With r2SCAN+rVV10 with independent particles and G0W0's gap, where absorption reaches 1 per μm, we obtain for tetragonal Na2MgSnTe4 in I-42m, tetragonal (remark: by direct transitions alone, 0.84 eV above the indirect gap) a threshold energy hν for an absorption coefficient of 1 per micron of 2.51 eV.
Calculations on CsCl-type MgPd in Pm-3m with HSE06, intrinsic part, bands filled at 300 K yield a HSE06 SHC of 2 ħ/e S/cm and a SHC for spin along the spin-current direction (HSE06) of 0 ħ/e S/cm.
Calculations on tetragonal scheelite bismuth vanadate in I41/a, tetragonal with r2SCAN+rVV10 yield a shear modulus of 50 GPa and a Young's modulus E of 135 GPa.
With DFT-r2SCAN, we obtain for rhombohedral Sc12Ni6Bi in R-3, rhombohedral a magnetic moment per atom of 0.00 Bohr magnetons per atom.
Calculations on tetragonal Hf2CoIn in P4/mmm, tetragonal with DFT-r2SCAN yield a shear modulus of 42 GPa and a Young's modulus E of 113 GPa.
Calculations on monoclinic Ca4RhAu in C2/c, monoclinic with DFT-r2SCAN yield a shear modulus of 15 GPa and a Young's modulus E of 40 GPa.
Calculations on AgAlTe2 in I-42d with PBEsol, with HSE06's band energies yield a product of the electron mobility and the 3/2 power of the relative DOS effective mass of 65 cm²/(V s), a μ(m*_DOS/m_0)^(3/2) for holes of 77 cm²/(V s), a basal-plane hole mobility (tetragonal, trigonal or hexagonal crystal) of 150 cm²/(V s), an electron mobility along the c axis of a tetragonal, trigonal or hexagonal crystal of 1300 cm²/(V s) and a μ_amb of 328.1 cm²/(V s).
Calculations on monoclinic CaGeTe2 in Pm, monoclinic with DFT-r2SCAN yield a mass density of 4.89 g/cc, a formation energy ΔE_cp relative to the most competing phases of 46 meV/atom and an E_coh per atom of 3.58 eV/atom.
With DFT-r2SCAN, we obtain for a (10-11)-oriented trigonal ZrTiInN surface in P-3m1, trigonal a surface energy per unit area of 1.59 J/m^2.
With DFT-HSE06, we obtain for trigonal PbSi3O8 in P3221, trigonal a theoretical band-gap energy of 3.81 eV.
With Boltzmann equation in r2SCAN, we obtain for rhombohedral PdSnF6 in R-3, rhombohedral a wave-like tunneling fraction of the lattice thermal conductivity at 300 K from the Boltzmann transport equation with r2SCAN of 5.29 % and a mean relative phonon linewidth at 300 K (BTE, r2SCAN) of 3.31 %.
With DFT-r2SCAN, we obtain for the (100) surface of Ag2TeO3 in P21/c an ionization energy of 5.16 eV.